DFT results

Compound  Space group  System  Functional  Result
SrZn2Sb2  P-3m1  substitutional O on the Sb site  HSE06  ε(−1/0) − E_v 0.01 eV; E_c − ε(−1/0) 0.36 eV
(100)-oriented Y3Ga5 surface  Pnma  outermost layer Ga, subsurface Y  r2SCAN  work function Φ 3.96 eV